Calculated properties

compound  space group  system  expt.  method  result
Pb3Hg4Se2Te5  R3m, No. 160  -  -  SevenNet-0 (machine-learned potential)  volume per atom 39 Å³/atom
YLuCu2Si2  P-6m2, No. 187  constrained to the LuScCu2Si2 lattice  -  GAM  DOS within ~0.4 eV of EF 0.371 states/eV per atom
Fe6BSi2  P-62m, No. 189  ε_biax = +3% in the (0001) plane  -  PET-OMat-S (machine-learned potential)  volume per atom 11 Å³/atom
Hf3SiO  Cmcm  -  -  PBEsol  DOS within ~0.2 eV of EF 0.307 states/eV per atom
Tl2GeSe3  P-1, No. 2  ε_biax = +1.5% in the (001) plane  -  PBEsol  hole effective mass (harmonic mean over directions) 0.570 m₀; strain energy 0.971 meV/atom; average in-plane stress (tensile positive) 0.411 GPa
CdHgZn3Se5  Imm2, No. 44  ε_biax = +3% in the (001) plane  -  r2SCAN  hole effective mass (harmonic mean over directions) 0.229 m₀; strain energy 7.812 meV/atom; average in-plane stress (tensile positive) 1.666 GPa
YPS  Fd-3m, No. 227  +1% uniaxial strain parallel to [110]  unstrained Y2Si2O7 (phase not stated): refractive index 1.738 (at 589 nm, middle principal value)  HSE06+BSE  ground-state direct-exciton binding energy 0.802 eV; BSE refractive index at 589 nm 1.996
W3As4  I4/mmm  -  -  PBEsol  volume per atom 16 Å³/atom